We ran optB88-vdW//rev-vdW-DF2 on the reaction CO* → C* + O* on Si-terminated CoSi2(111) precovered with 16.1 Si per nm² (periodic surface cell of 1.12 square nanometres) (remark: the same calculation in rev-vdW-DF2 missed its lab check on clean surfaces' barriers) and found that its energy barrier for the surface reaction from the adsorbed initial state is 1.62 eV, its transition-state energy referenced to the vapor-phase reactant is 1.42 eV and its ΔE_a,app (covered − clean), with gas-phase reference states is 0.79 eV.

We ran optB88-vdW//rev-vdW-DF2 on the reaction Ru(C2H5)Cp(CO)2* → Ru(C2H4)Cp(CO)2* + H* on Ru(0001) precovered with 10.1 O per nm² (periodic surface cell of 1.59 square nanometres) (remark: the same calculation in rev-vdW-DF2 missed its lab check on clean surfaces' barriers) and found that its energy barrier for the surface reaction from the adsorbed initial state is 0.63 eV.